Calculations on CaSc2Mg [P4mm] with r2SCAN yield a mean Bader charge (Ca) of 1.11 e and a mean Bader charge (Mg) of -0.88 e.
With r²SCAN+rVV10, we obtain for Rb₂VTeSe₂ [C2/m, No. 12] a mean Bader charge (Rb) of 0.81 e, a mean Bader charge (V) of 1.31 e, a mean Bader charge (Te) of -0.93 e and a mean Bader charge (Se) of -1.00 e.
With r²SCAN+U+rVV10, we obtain for Tl2Co3F8 [C2/m] a mean Bader charge (Tl) of 0.88 e, a mean Bader charge (Co) of 1.53 e and a mean Bader charge (F) of -0.79 e.
Calculations on Ca₃Mg₂Sb₄ [C2/m, No. 12] with r²SCAN+rVV10 yield a mean Bader charge (Ca) of 1.42 e, a mean Bader charge (Mg) of 1.53 e and a mean Bader charge (Sb) of -1.83 e.
With r²SCAN+rVV10, we obtain for RbK2In3I6 [C2/m] a mean Bader charge (Rb) of 0.81 e, a mean Bader charge (K) of 0.82 e, a mean Bader charge (In) of 0.64 e and a mean Bader charge (I) of -0.73 e.
With r2SCAN, we obtain for LaIr₂Ge₂ [I4/mmm, No. 139] a mean Bader charge (La) of 1.59 e, a mean Bader charge (Ir) of -0.88 e and a mean Bader charge (Ge) of 0.09 e.
Calculations on BaPdCuSi₂ [I4̄m2, No. 119] with r2SCAN yield a mean Bader charge (Ba) of 1.23 e, a mean Bader charge (Pd) of -0.73 e, a mean Bader charge (Cu) of -0.13 e and a mean Bader charge (Si) of -0.18 e.
With r2SCAN, we obtain for SrPd₅Si₃ [Cmcm, No. 63] a mean Bader charge (Sr) of 1.46 e, a mean Bader charge (Pd) of -0.62 e and a mean Bader charge (Si) of 0.54 e.
With r2SCAN, we obtain for Y2TiRh4P3 [P-4m2] a mean Bader charge (Y) of 1.76 e, a mean Bader charge (Ti) of 1.37 e, a mean Bader charge (Rh) of -0.71 e and a mean Bader charge (P) of -0.68 e.
Calculations on Ba₃As₂S₈ [R3̄m, No. 166] with r²SCAN+rVV10 yield a mean Bader charge (Ba) of 1.55 e, a mean Bader charge (As) of 1.26 e and a mean Bader charge (S) of -0.90 e.
Calculations on CaMg2Ag2Sn2 [R-3m] with r2SCAN yield a mean Bader charge (Ca) of 1.41 e, a mean Bader charge (Mg) of 1.53 e, a mean Bader charge (Ag) of -0.93 e and a mean Bader charge (Sn) of -1.30 e.
Calculations on CrFe₁₄Ge [Cmmm, No. 65] with r2SCAN yield a mean Bader charge (Cr) of 0.54 e, a mean Bader charge (Fe) of 0.00 e and a mean Bader charge (Ge) of -0.49 e.
Calculations on Zr₆CO [R32, No. 155] with r2SCAN yield a mean Bader charge (Zr) of 0.65 e, a mean Bader charge (C) of -2.36 e and a mean Bader charge (O) of -1.51 e.
Calculations on BiScCr2O6 [R3] with r²SCAN+U yield a mean Bader charge (Bi) of 1.98 e, a mean Bader charge (Sc) of 2.10 e, a mean Bader charge (Cr) of 1.86 e and a mean Bader charge (O) of -1.30 e.
With r²SCAN+rVV10, we obtain for ordered Mg₀.₂₅Cd₀.₇₅Te [Amm2, No. 38] a mean Bader charge (Mg) of 1.60 e, a mean Bader charge (Cd) of 0.61 e and a mean Bader charge (Te) of -0.86 e.
Calculations on RaGa₂Po₄ [I422, No. 97] with r²SCAN+rVV10 yield a mean Bader charge (Ra) of 1.43 e, a mean Bader charge (Ga) of 0.53 e and a mean Bader charge (Po) of -0.62 e.